{"compound": "CsNaPtSb2", "space_group": "Cmcm", "method": "r²SCAN+rVV10 shifted to the HSE06 gap", "refractive index in the long-wavelength limit": 3.45, "optical dielectric constant": 11.9, "refractive index at 589 nm": 3.58, "optical birefringence (λ → ∞)": 0.305, "birefringence at 589 nm": 0.455, "direct absorption onset at α = 1 μm⁻¹ [eV]": 1.44}